Calculated properties

defect chalcopyrite zinc aluminum selenide, [001] axis strained uniaxially by -3% / PET-OMat-S (machine-learned potential) / energy relative to the unstrained cell: 2.862 meV/atom / uniaxial stress, positive in tension: -1.165 GPa
W2MoS6 (tungsten molybdenum sulfide) (space group #156), (0001) in-plane biaxial strain of +1.5% / GFN1-xTB (tight binding) (remark: doubtful: it relaxed to a cell whose proportions differ from the given one's by over 8%) / computed smallest direct gap: 1.028 eV
Si2GeSn (space group #160) / DFT-PBEsol / formation energy: 0.11 eV per atom
Ge5Si (space group #44), (001) in-plane biaxial strain of +0.75% / DFT (r2SCAN) / volume: 22.5 Å³ per atom